Calculated properties

With CAM-B3LYP, we obtain for RbKAgAs in P21/m a theoretical bandgap of 4.10 eV.

Calculations on the Ag2 Cd1 S1 Se3 Si1(010) surface in Cm (d_slab = 12.2 Å) with GGA-PBEsol yield a theoretical bandgap of 1.12 eV.